Relaxed structures from a DFT study of Cu on Ga's site at the perfect screw dislocation in GaAs (F-43m)

They can include metastable forms and reference structures, such as a clean host or a free molecule. Learned potentials proposed many of the starting structures, and made any amorphous part.

The defect in the dipole's cell (As288CuGa287), relaxed in r2SCAN:
576
Lattice="21.2493 -19.6576 2.0034 20.655 19.6576 -2.0062 0 0 16.0337" pbc="T T T"
Ga 30.109 10.225 -0.964
As 13.843 9.35 -0.754
As 27.776 9.462 -0.751
Ga 13.839 6.894 -0.682
As 25.465 6.179 -0.563
Ga 16.156 10.183 -0.603
Ga 23.126 10.26 -0.567
As 16.156 12.642 -0.569
Ga 25.432 13.558 -0.589
As 18.51 6.126 -0.509
Ga 20.822 6.965 -0.49
As 20.811 9.421 -0.532
As 23.116 12.718 -0.505
Ga 18.467 13.477 -0.475
Ga 18.539 3.672 -0.364
As 18.446 15.93 -0.325
Ga 20.744 16.785 -0.291
Ga 40.738 0.401 0.031
As 20.667 19.234 -0.021
Ga 5.791 0.484 0.117
Ga 30.029 0.535 0.253
As 25.705 -3.656 0.375
Ga 14.123 -2.957 0.384
As 5.689 2.925 0.39
Ga 28.021 -2.804 0.456
Ga 35.921 3.553 0.48
Ga 8.004 3.7 0.622
As 11.854 -3.885 0.698
As 33.619 2.636 0.709
As 8.01 6.168 0.733
As 30.412 -6.926 0.825
Ga 11.812 -6.302 0.779
Ga 31.29 6.941 0.917
As 10.337 9.412 0.974
As 31.293 9.404 0.991
As 9.461 -6.975 1.126
Ga 10.331 6.949 1.058
Ga 32.718 -6.108 1.175
As 28.94 6.252 1.222
Ga 12.666 10.191 1.196
As 32.705 -3.611 1.256
As 12.726 2.785 1.329
Ga 28.949 3.83 1.298
Ga 26.617 10.278 1.296
As 15.016 6.094 1.369
Ga 24.303 6.997 1.448
As 17.325 9.383 1.418
As 24.297 9.453 1.421
As 26.617 12.74 1.368
Ga 14.97 13.49 1.398
Ga 7.042 -2.768 1.533
Ga 35.025 -2.833 1.517
Ga 15.03 3.635 1.517
As 21.991 6.155 1.522
Ga 17.331 6.925 1.471
Ga 19.639 10.218 1.472
As 19.628 12.673 1.524
Ga 21.938 13.515 1.524
As 4.741 -3.64 1.59
As 26.661 2.906 1.576
As 10.712 -0.569 1.664
As 19.709 2.851 1.676
Ga 22.013 3.699 1.662
As 21.903 15.967 1.685
As 34.935 -0.343 1.826
Ga 12.945 0.369 1.918
Ga 26.621 0.438 1.888
As 17.502 -0.454 2.021
As 24.349 -0.396 1.973
Ga 2.287 0.44 2.012
Ga 19.796 0.403 1.964
Ga 37.261 0.384 2.042
As 6.958 -0.332 2.102
As 20.006 -16.808 2.306
Ga 22.308 -15.953 2.316
As 22.199 -3.693 2.282
Ga 17.571 -2.906 2.274
Ga 24.503 -2.836 2.315
As 19.92 -6.995 2.443
Ga 22.232 -6.147 2.443
As 15.27 -3.755 2.406
As 37.185 2.827 2.415
Ga 4.534 3.733 2.412
As 22.284 -13.499 2.451
Ga 17.611 -12.767 2.506
Ga 24.596 -12.66 2.521
As 24.595 -10.201 2.547
Ga 19.928 -9.454 2.496
Ga 15.28 -6.21 2.544
As 15.289 -13.617 2.614
As 17.612 -10.301 2.551
As 26.914 -6.9 2.599
As 29.275 -3.618 2.596
Ga 10.612 -2.916 2.617
Ga 26.908 -9.355 2.676
As 9.175 3.014 2.724
Ga 12.965 -9.484 2.769
As 12.97 -7.032 2.78
Ga 29.245 -6.086 2.773
Ga 32.47 3.646 2.759
Ga 30.046 0.605 2.866
As 32.471 6.111 2.862
Ga 30.113 10.243 3.047
Ga 9.076 0.609 3.072
As 11.522 6.114 3.131
As 33.916 -7.009 3.177
Ga 8.29 -6.103 3.194
Ga 11.524 3.645 3.228
Ga 31.577 -2.89 3.331
As 30.125 3.007 3.253
Ga 13.84 6.925 3.328
Ga 27.781 7.01 3.279
As 13.829 9.39 3.254
As 27.783 9.465 3.274
As 8.316 -3.631 3.368
As 25.467 6.187 3.447
Ga 16.146 10.207 3.394
Ga 23.123 10.252 3.441
As 16.136 12.673 3.422
Ga 25.428 13.548 3.412
As 36.209 -3.691 3.527
As 18.503 6.114 3.497
Ga 20.816 6.957 3.516
As 20.809 9.413 3.475
As 23.115 12.708 3.501
Ga 18.455 13.488 3.531
As 16.216 2.811 3.581
Ga 18.528 3.657 3.645
Ga 25.487 3.732 3.562
Ga 38.526 -2.896 3.692
Ga 3.547 -2.833 3.654
As 23.183 2.888 3.684
As 18.427 15.943 3.685
Ga 20.729 16.794 3.721
As 27.926 -0.328 3.868
As 3.388 -0.394 4
As 20.961 -0.424 3.991
As 38.484 -0.449 3.979
Ga 16.264 0.371 3.964
Ga 23.239 0.438 3.958
Ga 33.931 0.405 4.016
Ga 40.768 0.409 4.018
As 20.646 19.241 4.011
As 13.936 -0.483 4.069
Ga 5.654 0.44 4.082
As 23.481 -16.77 4.296
Ga 18.835 -15.99 4.344
As 18.739 -3.728 4.291
Ga 21.039 -2.873 4.258
As 31.694 -0.55 4.278
Ga 18.762 -6.183 4.442
As 25.696 -3.635 4.382
Ga 14.079 -2.929 4.391
Ga 27.998 -2.761 4.431
As 5.709 2.909 4.401
As 18.805 -13.537 4.487
As 25.762 -13.471 4.531
Ga 21.117 -12.694 4.465
As 21.107 -10.238 4.503
Ga 23.422 -9.396 4.535
As 16.454 -7.025 4.533
As 23.413 -6.939 4.472
Ga 35.982 3.636 4.478
Ga 16.457 -9.481 4.572
Ga 25.729 -6.094 4.557
Ga 14.14 -12.768 4.66
Ga 28.076 -12.65 4.699
As 14.145 -10.314 4.724
As 28.077 -10.198 4.702
As 11.746 -3.665 4.683
As 33.673 2.801 4.671
Ga 7.997 3.835 4.683
As 30.412 -6.962 4.841
Ga 11.76 -6.151 4.78
As 7.987 6.257 4.757
Ga 30.403 -9.416 4.929
Ga 31.278 6.941 4.926
As 10.338 9.416 4.986
As 31.287 9.401 4.998
As 9.452 -6.949 5.143
Ga 10.333 6.958 5.066
Ga 32.763 -6.285 5.183
As 28.959 6.161 5.242
Ga 12.664 10.189 5.242
As 32.806 -3.869 5.255
Ga 28.953 3.694 5.346
Ga 26.605 10.289 5.302
As 12.718 2.736 5.367
As 15.01 6.077 5.371
As 17.32 9.384 5.413
As 24.293 9.448 5.431
As 26.601 12.74 5.38
Ga 14.978 13.454 5.435
Ga 7.061 -2.811 5.508
Ga 15.026 3.611 5.532
As 21.985 6.156 5.529
Ga 17.325 6.921 5.473
Ga 24.297 6.992 5.458
Ga 19.637 10.218 5.476
As 19.629 12.676 5.524
Ga 21.942 13.519 5.528
As 4.747 -3.656 5.591
Ga 35.073 -2.936 5.568
As 26.638 2.923 5.584
Ga 9.038 0.556 5.679
As 19.708 2.851 5.681
Ga 22.012 3.703 5.665
As 21.911 15.975 5.685
Ga 26.741 0.482 5.845
As 35.143 -0.49 5.92
Ga 19.78 0.401 5.94
As 17.498 -0.461 5.968
As 6.83 -0.39 6.034
As 24.436 -0.379 5.976
Ga 37.385 0.382 6.036
Ga 12.85 0.329 6.133
Ga 2.283 0.44 6.062
As 20.014 -16.803 6.311
Ga 22.314 -15.956 6.321
As 22.21 -3.681 6.299
Ga 17.562 -2.91 6.268
Ga 24.514 -2.821 6.331
As 15.263 -3.763 6.386
As 37.197 2.815 6.409
Ga 4.531 3.731 6.396
As 22.289 -13.502 6.458
Ga 17.631 -12.732 6.516
Ga 24.599 -12.66 6.53
Ga 19.938 -9.436 6.509
As 19.929 -6.981 6.457
Ga 15.278 -6.217 6.539
Ga 22.241 -6.136 6.455
As 15.318 -13.564 6.629
As 17.625 -10.276 6.565
As 24.59 -10.206 6.555
As 26.901 -6.925 6.601
As 29.225 -3.648 6.572
Ga 12.96 -9.485 6.745
Ga 26.908 -9.382 6.678
As 12.961 -7.03 6.728
As 9.168 2.87 6.657
Ga 29.221 -6.105 6.77
Ga 10.611 -3.017 6.83
Ga 32.432 3.645 6.804
As 31.652 -0.577 6.881
As 32.459 6.109 6.869
Ga 31.563 -3.004 7.139
As 10.696 -0.591 7.086
As 11.506 6.103 7.135
Ga 30.106 10.231 7.057
Ga 8.27 -6.11 7.216
Ga 11.478 3.641 7.204
As 33.912 -7.017 7.252
As 30.118 2.878 7.332
Ga 13.837 6.891 7.334
Ga 27.772 7.018 7.253
As 13.841 9.344 7.261
As 27.776 9.465 7.266
As 8.274 -3.652 7.408
Ga 16.155 10.177 7.407
Ga 23.125 10.26 7.449
As 16.154 12.631 7.437
Ga 25.432 13.557 7.428
As 18.508 6.128 7.504
As 25.465 6.181 7.454
Ga 20.821 6.965 7.526
As 20.81 9.421 7.483
As 23.115 12.717 7.511
Ga 18.462 13.475 7.54
As 36.214 -3.75 7.584
As 16.239 2.818 7.597
Ga 25.481 3.726 7.597
Ga 38.513 -2.905 7.718
Ga 3.56 -2.825 7.656
As 23.174 2.889 7.69
Ga 18.538 3.674 7.651
As 18.439 15.929 7.69
Ga 20.738 16.784 7.726
As 27.78 -0.389 7.945
Ga 33.802 0.332 7.853
Ga 23.227 0.438 7.932
As 38.452 -0.46 8.036
As 3.481 -0.382 8.019
As 20.931 -0.419 7.985
Ga 16.428 0.381 7.968
As 20.644 19.231 8.009
As 14.187 -0.505 8.056
Ga 40.731 0.403 8.055
Ga 5.787 0.482 8.139
As 23.476 -16.767 8.311
As 18.723 -3.72 8.298
Ga 21.025 -2.867 8.262
Ga 29.988 0.56 8.291
Ga 18.84 -15.988 8.352
As 25.698 -3.655 8.394
Ga 14.124 -2.956 8.401
As 5.686 2.922 8.41
As 18.81 -13.536 8.493
As 25.764 -13.471 8.544
Ga 21.119 -12.695 8.471
As 21.109 -10.241 8.511
Ga 23.421 -9.401 8.545
As 16.442 -7.015 8.544
As 23.411 -6.947 8.483
Ga 18.753 -6.176 8.45
Ga 28.012 -2.808 8.472
Ga 35.977 3.604 8.469
Ga 16.448 -9.472 8.583
Ga 25.725 -6.109 8.565
As 33.669 2.731 8.639
Ga 8.001 3.697 8.641
Ga 14.13 -12.748 8.67
Ga 28.071 -12.63 8.743
As 14.126 -10.285 8.733
As 28.076 -10.181 8.728
As 11.855 -3.884 8.714
As 30.402 -6.945 8.844
Ga 11.813 -6.3 8.797
As 8.007 6.163 8.751
Ga 30.408 -9.408 8.941
Ga 31.287 6.95 8.94
As 10.333 9.402 8.994
As 31.293 9.408 9.012
As 9.461 -6.971 9.145
Ga 10.327 6.941 9.077
Ga 32.71 -6.144 9.2
As 28.939 6.255 9.238
Ga 12.663 10.175 9.217
As 32.696 -3.662 9.283
As 12.726 2.785 9.347
Ga 28.949 3.834 9.309
Ga 26.617 10.278 9.314
As 15.016 6.093 9.386
As 17.323 9.381 9.434
As 24.296 9.454 9.438
As 26.617 12.74 9.385
Ga 14.981 13.437 9.427
Ga 15.029 3.635 9.534
As 21.99 6.156 9.539
Ga 17.331 6.925 9.486
Ga 24.303 6.997 9.466
Ga 19.637 10.217 9.488
As 19.626 12.672 9.539
Ga 21.936 13.514 9.539
As 4.741 -3.641 9.607
Ga 35.028 -2.922 9.579
Ga 7.043 -2.771 9.551
As 26.66 2.907 9.59
As 10.713 -0.57 9.68
As 19.708 2.853 9.693
Ga 22.012 3.7 9.678
As 21.901 15.966 9.7
As 34.887 -0.486 9.925
Ga 12.946 0.369 9.935
Ga 26.602 0.438 9.897
As 17.502 -0.452 10.038
As 24.335 -0.396 9.989
Ga 2.272 0.438 10.037
Ga 19.795 0.405 9.982
Ga 37.205 0.369 10.037
As 6.959 -0.334 10.12
As 20.006 -16.806 10.325
Ga 22.308 -15.953 10.335
As 22.196 -3.691 10.3
Ga 17.571 -2.904 10.291
Ga 24.498 -2.836 10.333
As 15.271 -3.753 10.423
As 37.161 2.808 10.426
Ga 4.529 3.729 10.432
As 22.283 -13.499 10.469
Ga 17.624 -12.747 10.52
Ga 24.594 -12.662 10.538
Ga 19.933 -9.445 10.514
As 19.923 -6.989 10.461
Ga 22.232 -6.144 10.461
As 15.309 -13.588 10.623
As 17.62 -10.288 10.568
As 24.592 -10.204 10.565
As 26.907 -6.906 10.616
Ga 15.281 -6.207 10.562
As 29.261 -3.63 10.61
Ga 10.613 -2.917 10.635
Ga 26.904 -9.36 10.693
As 9.175 3.014 10.742
Ga 12.967 -9.481 10.789
As 12.971 -7.03 10.799
Ga 29.236 -6.096 10.788
Ga 32.476 3.62 10.785
Ga 30.016 0.61 10.881
As 32.478 6.089 10.869
Ga 9.078 0.608 11.089
As 11.522 6.111 11.15
Ga 30.116 10.236 11.07
As 33.916 -7.033 11.201
Ga 8.291 -6.105 11.214
Ga 11.524 3.643 11.246
Ga 31.562 -2.924 11.348
As 30.122 3.007 11.266
Ga 13.84 6.921 11.347
Ga 27.782 7.009 11.298
As 13.831 9.383 11.275
As 27.783 9.464 11.292
As 8.317 -3.633 11.386
Ga 16.152 10.193 11.421
Ga 25.428 13.548 11.429
As 36.228 -3.774 11.55
As 18.502 6.115 11.515
As 25.467 6.186 11.465
Ga 20.815 6.957 11.533
As 20.808 9.413 11.491
Ga 23.122 10.252 11.458
As 16.144 12.649 11.453
As 23.114 12.708 11.517
Ga 18.457 13.484 11.55
As 16.216 2.811 11.599
Ga 25.487 3.731 11.579
Ga 38.518 -2.909 11.713
Ga 3.546 -2.834 11.67
As 23.183 2.888 11.701
Ga 18.527 3.658 11.662
As 18.429 15.938 11.702
Ga 20.729 16.789 11.738
As 27.905 -0.33 11.875
As 38.41 -0.464 11.999
As 3.387 -0.395 12.015
As 20.959 -0.423 12.01
Ga 16.264 0.372 11.982
Ga 23.237 0.439 11.978
Ga 40.716 0.397 12.046
As 20.638 19.238 12.019
As 13.936 -0.484 12.087
Ga 33.881 0.33 12.104
Ga 5.655 0.439 12.098
As 23.473 -16.772 12.317
As 18.738 -3.728 12.31
Ga 21.037 -2.872 12.276
As 31.633 -0.581 12.275
Ga 18.817 -16.004 12.36
As 25.694 -3.636 12.398
Ga 14.079 -2.929 12.409
Ga 27.997 -2.761 12.449
As 5.709 2.908 12.418
As 18.798 -13.547 12.503
As 25.758 -13.474 12.55
Ga 21.11 -12.7 12.482
As 21.105 -10.242 12.52
As 23.412 -6.941 12.49
Ga 18.761 -6.182 12.46
Ga 35.969 3.612 12.501
Ga 16.456 -9.481 12.59
Ga 23.419 -9.399 12.553
As 16.453 -7.026 12.551
Ga 25.727 -6.094 12.575
Ga 14.144 -12.772 12.676
Ga 28.072 -12.654 12.717
As 14.146 -10.319 12.741
As 28.073 -10.201 12.72
As 11.746 -3.667 12.701
As 33.671 2.753 12.689
Ga 7.997 3.835 12.7
Ga 11.761 -6.153 12.799
As 7.988 6.257 12.774
Ga 30.398 -9.422 12.946
As 30.407 -6.968 12.856
Ga 31.291 6.907 12.948
As 10.339 9.418 13.003
As 31.293 9.377 13.018
Ga 10.334 6.959 13.083
As 9.454 -6.955 13.164
Ga 32.756 -6.297 13.199
As 32.8 -3.887 13.271
As 28.961 6.156 13.259
Ga 12.665 10.191 13.26
Ga 26.604 10.287 13.32
As 12.72 2.735 13.385
Ga 28.953 3.691 13.368
As 15.011 6.077 13.39
As 17.323 9.38 13.439
As 24.292 9.448 13.448
As 26.601 12.739 13.396
Ga 7.062 -2.812 13.524
As 21.985 6.156 13.547
Ga 17.327 6.919 13.495
Ga 24.297 6.991 13.476
Ga 19.639 10.217 13.495
As 19.631 12.674 13.543
Ga 14.982 13.448 13.46
Ga 21.944 13.519 13.545
As 4.748 -3.656 13.606
Ga 35.083 -2.986 13.561
As 26.637 2.92 13.601
Ga 15.027 3.611 13.55
Ga 9.041 0.556 13.694
As 19.708 2.851 13.699
Ga 22.012 3.702 13.682
As 21.914 15.975 13.701
Ga 26.745 0.48 13.866
As 35.049 -0.591 14.027
As 17.497 -0.462 13.986
As 6.834 -0.39 14.048
As 24.438 -0.38 13.996
Ga 19.78 0.401 13.959
Ga 37.298 0.334 14.092
Ga 2.278 0.44 14.073
Ga 12.85 0.328 14.15
As 19.99 -16.813 14.333
Ga 22.298 -15.964 14.341
As 22.21 -3.683 14.316
Ga 17.561 -2.911 14.286
Ga 24.514 -2.823 14.349
As 15.262 -3.765 14.404
As 37.155 2.78 14.445
Ga 4.531 3.732 14.411
As 22.282 -13.507 14.476
Ga 17.622 -12.744 14.533
Ga 24.595 -12.661 14.548
Ga 19.934 -9.442 14.526
As 19.927 -6.985 14.475
Ga 22.239 -6.139 14.472
As 15.311 -13.584 14.647
As 17.622 -10.285 14.582
As 24.592 -10.204 14.572
As 26.911 -6.914 14.617
Ga 15.276 -6.221 14.557
As 29.246 -3.617 14.584
Ga 26.912 -9.375 14.695
As 12.96 -7.037 14.746
As 9.17 2.871 14.674
Ga 12.961 -9.495 14.763
Ga 29.236 -6.083 14.784
Ga 10.61 -3.017 14.847
As 31.737 -0.495 14.824
Ga 32.439 3.56 14.851
As 32.467 6.055 14.898
Ga 31.594 -2.923 15.138
As 10.696 -0.591 15.103
Ga 8.269 -6.111 15.233
Ga 11.48 3.642 15.221
As 11.508 6.106 15.152
As 33.913 -7.012 15.27
Ga 27.774 7.015 15.271
As 8.273 -3.653 15.425
As 30.107 2.866 15.355
As 36.218 -3.756 15.602
As 16.24 2.817 15.614
Ga 25.482 3.724 15.615
Ga 38.518 -2.909 15.737
Ga 3.563 -2.825 15.671
As 23.175 2.887 15.707
Cu 33.813 0.338 15.864
As 3.487 -0.381 16.027
As 20.934 -0.42 16.003
As 27.797 -0.388 15.965
Ga 16.427 0.38 15.985
Ga 23.231 0.436 15.952
As 14.187 -0.506 16.074
As 38.462 -0.464 16.054
As 23.473 -16.767 16.325
As 18.722 -3.724 16.315
Ga 21.024 -2.87 16.279
Ga 18.806 -16.012 16.378
As 18.796 -13.555 16.512
Ga 21.108 -12.706 16.489
As 21.104 -10.249 16.527
As 23.412 -6.949 16.499
Ga 18.751 -6.18 16.467
As 25.766 -13.469 16.56
Ga 16.444 -9.482 16.6
Ga 23.418 -9.405 16.562
As 16.439 -7.022 16.561
Ga 25.728 -6.108 16.582
Ga 14.123 -12.769 16.69
As 28.081 -10.173 16.744
Ga 28.074 -12.624 16.759
As 14.124 -10.301 16.752
Ga 30.414 -9.395 16.955
